DFT results

Compound, Space group, System, Theory, Remark, Result
AgIn3As2S2, P-4m2, -, r²SCAN, -, unit cell dimension a 4.224 angstrom; cell length c 11.90 angstrom
Ta₄Pt₅Ge₅, No. 1, "substitutional Bi on the Ge site (Bi_Ge) (9-fold site), 1 in 10", r²SCAN, -, unit cell dimension a 6.103 angstrom; unit-cell parameter b 7.375 angstrom; cell length c 7.341 angstrom; average of the 9 shortest interatomic distances from the doping site 2.965 angstrom; volumetric strain based on volume per atom 1.936 %
Y₄Rh₃Pd, No. 123, "substitutional Ni on the Rh site (Ni_Rh) (site 3 of 3), 1 in 12", r²SCAN, -, unit cell dimension a 4.846 angstrom; cell length c 6.897 angstrom; average of the 8 shortest interatomic distances from the doping site 2.951 angstrom; volumetric strain based on volume per atom -0.197 %
RuPtNi₃Al₅, No. 99, "substitutional Fe on the Al site (Fe_Al) (site 2 of 5), 1 in 20", r²SCAN, -, unit cell dimension a 2.980 angstrom; cell length c 14.19 angstrom; average of the 14 shortest interatomic distances from the doping site 2.669 angstrom; volumetric strain based on volume per atom -0.088 %
ordered Cd₀.₄Zn₀.₆S, No. 5, "substitutional Hg on the Zn site (Hg_Zn) (site 2 of 2), 1 in 9", r²SCAN, -, unit cell dimension a 12.53 angstrom; unit-cell parameter b 5.622 angstrom; cell length c 8.861 angstrom; average of the 4 shortest interatomic distances from the doping site 2.546 angstrom; volumetric strain based on volume per atom 1.921 %
stannite Cu₂ZnSiTe₄, -, "substitutional Re on the Cu site (Re_Cu), 1 in 10", r²SCAN, -, unit cell dimension a 6.005 angstrom; cell length c 11.91 angstrom; average of the 4 shortest interatomic distances from the doping site 2.565 angstrom; volumetric strain based on volume per atom 1.038 %
Ti₃Se₄, No. 176, -, r²SCAN, -, unit cell dimension a 9.891 angstrom; cell length c 3.581 angstrom
Cu3Au-type Ni₃In, -, "substitutional Cd on the In site (Cd_In), 1 in 8", GGA-PBEsol, -, unit cell dimension a 3.683 angstrom; average of the 12 shortest interatomic distances from the doping site 2.607 angstrom; volumetric strain based on volume per atom -0.072 %
Cr₃Fe₃GeAs₂, No. 157, "substitutional Mn on the Fe site (Mn_Fe), 1 in 9", GGA-PBEsol, doubtful, unit cell dimension a 5.899 angstrom; cell length c 3.679 angstrom; average of the 12 shortest interatomic distances from the doping site 2.581 angstrom; volumetric strain based on volume per atom 0.343 %
B8 MgTe, -, "substitutional Ge on the Te site (Ge_Te), 4.17% Ge", r²SCAN, -, unit cell dimension a 4.184 angstrom; cell length c 6.909 angstrom; average of the 6 shortest interatomic distances from the doping site 2.894 angstrom; volumetric strain based on volume per atom -0.481 %
Ge5Si2, Cm, -, r²SCAN, -, unit cell dimension a 6.860 angstrom; unit-cell parameter b 3.960 angstrom; cell length c 22.75 angstrom
TiCoSi₄, No. 166, -, r²SCAN, -, unit cell dimension a 3.624 angstrom; cell length c 22.86 angstrom; ρ_calc 4.198 g/cm3; ⟨dNN⟩ 2.329 angstrom; shortest interatomic distance 2.250 angstrom
MoIr₃, No. 194, "substitutional Cr on the Ir site (Cr_Ir), 1 in 18", r²SCAN, -, unit cell dimension a 5.487 angstrom; cell length c 4.377 angstrom; average of the 12 shortest interatomic distances from the doping site 2.693 angstrom; volumetric strain based on volume per atom -0.693 %
TaNb2MoSe8, Pmm2, -, r2SCAN+rVV10, -, unit cell dimension a 3.427 angstrom; unit-cell parameter b 12.97 angstrom; cell length c 5.947 angstrom
fcc Rh, -, "substitutional Zn impurity (Zn_Rh), 1 in 27", r²SCAN, -, unit cell dimension a 3.804 angstrom; average of the 12 shortest interatomic distances from the doping site 2.687 angstrom; volumetric strain based on volume per atom -0.022 %
Sc₂HfSiO₇, No. 8, "substitutional Se on the O site (Se_O) (site 3 of 5), 3.57% Se", HSE06, -, unit cell dimension a 6.818 angstrom; unit-cell parameter b 8.459 angstrom; cell length c 5.305 angstrom; d_avg (doped site to nearest atom) 2.235 angstrom; volumetric strain based on volume per atom 2.479 %